First-principles data

[hybrid DFT (HSE06)] stannite Cu2MnSnSe4 [I-42m], +1% biaxial strain in the (001) plane (remark: doubtful): calculated electronic band gap = 0.72 eV; vs experiment: unstrained Cu2MnSnSe4 (kesterite, I-4): band gap 0.88 eV (direct)
[DFT (r2SCAN)] Nb₃Au intermetallic [Pm3̄n], (110) plane strained biaxially by +1%, remaining dimensions unchanged (remark: without LO-TO splitting): maximum zone-center phonon frequency (no LO-TO splitting) = 204 cm^-1
[DFT (r2SCAN)] Sn₄SSe₃ [R3̄m]: frequency of the lowest Γ-point optical mode (negative values denote imaginary frequencies) = -59.22 cm^-1
[DFT (LDA)] K2NaNbSe4 [I-42m]: frequency of the lowest Γ-point optical mode (negative values denote imaginary frequencies) = 65.49 cm^-1
[DFT-PBEsol] Zr3Si [Pm-3n]: atomic volume = 19.4 Å³ per atom
[SG4] Y₂Sc intermetallic [Cmcm]: atomic volume = 29.0 Å³ per atom
[HSEsol] magnesium sulfide MgS [F4̄3m]: calculated direct gap Eg,dir = 4.398 eV
[MS0] silver manganese indium telluride AgMn₂InTe₄ [I4̄2m], (001) in-plane biaxial strain of +1.5%: largest local magnetic moment (spin contribution) = 4.355 μB, elastic strain energy = 2.148 meV atom⁻¹, half-trace of the in-plane stress tensor (compression negative) = 0.778 GPa
[AM05] SnCd₄S₄Te [R3m]: formation enthalpy = -0.45 eV/atom
[DFT-PBEsol] copper sulfide Cu₃S₂ [R32]: atomic volume = 14.6 Å³ per atom
[TASK] anatase TiO₂: calculated direct gap Eg,dir = 3.291 eV; vs experiment: smallest direct gap 3.5 eV (anatase)
[r2SCAN-L] VSiGe [P3₂12]: atomic volume = 13.6 Å³ per atom
[hybrid DFT (HSE06)] Ag₄Sr₂Ba₂SbAs₃ [Cm]: crystal density = 6.199 g/cc, avg. NN distance rNN = 2.910 Å, lattice constant a = 19.28 Å, cell length b = 4.655 Å, c-axis lattice parameter = 8.067 Å, conventional unit cell angle β = 114.7 deg
[DFT (r2SCAN)] delafossite CuYO₂ [R3̄m], (112̄0) in-plane biaxial strain of +1%: frequency of the lowest Γ-point optical mode (negative values denote imaginary frequencies) = 126.5 cm^-1, relative permittivity εr (electronic contribution, averaged over directions) = 4.605, direction-averaged n(0) = 2.146
[vdW-DF2] indium gallium telluride In₂GaTe₃ [P3̄m1], (0001) in-plane biaxial strain of -1% (remark: doubtful): elastic strain energy = 0.992 meV atom⁻¹
[DFT (r2SCAN)] rock-salt CdSe, (110) in-plane biaxial strain of -1.2%: frequency of the lowest Γ-point optical mode (negative values denote imaginary frequencies) = 89.32 cm^-1
[r2SCAN+D3(BJ)] VAl₃O₄Cl₄ [Fmm2], lattice parameters set to Sc₃VO₄Cl₄ values: frequency of the lowest Γ-point optical mode (negative values denote imaginary frequencies) = 67.94 cm^-1
[TPSS] ytterbium silver ruthenium silicide Yb₂Ag₃RuSi₄ [C222] (remark: 4f levels left out): calculated electronic band gap = 0.00 eV
[DFT (r2SCAN)] La2BiO2 [I4/mmm], +1.6% biaxial strain in the (001) plane, other dimensions held (remark: without LO-TO splitting): maximum zone-center phonon frequency (no LO-TO splitting) = 411 cm^-1
[optB88-vdW] ZrCr₂Mn intermetallic [F4̄3m]: formation enthalpy = 0.13 eV/atom
[rVV10] LuHCl [R3̄m]: atomic volume = 17.2 Å³ per atom
[B1WC] Ag2Al2STeSe2 [C2], -1% biaxial strain in the (001) plane: calculated direct gap Eg,dir = 2.261 eV
[DFT (r2SCAN)] NaHSe [R3̄m] (remark: doubtful): direction-averaged hole mass mh (harmonic mean) = 0.705 m_0
[HSE03+SOC] Ti₂MoCu intermetallic [P4/mmm]: calculated electronic band gap = 0.00 eV